PBE+D3(BJ) predicts that zinc-blende indium monophosphide (+2% strain along [111], no Poisson relaxation) has a lowest optical phonon at the zone centre (negative if imaginary) of 288.7 cm⁻¹.